HfFeCo3Ni3 (P4mm) by DFT (PBE) -> formation energy from the elements -0.2 eV/atom
orthorhombic GeHf₂O₆ (C222) by MACE-MPA-0+D3(BJ) (machine-learned potential) -> average volume per atom 22 Å³ per atom